| Crystal | System | Theory | Remark | Energy cost of removing a neutral SiCl group with both fragment and surface held rigid [eV] |
|---|---|---|---|---|
| H/Si(111) (initially one H atop each surface Si) with 0.9 × 10¹⁴ cm⁻² of added HCl | recoil ejection of SiCl from the surface, kick along the outward normal to the group SiCl as a whole, which has 3 Si-Si bonds to the surface and whose Si lies 2.24 Å below the highest atom, 1.15 nm² cell at 0 K | r²SCAN | this method missed its lab check on differences between elements' cohesive energies | 6.30 |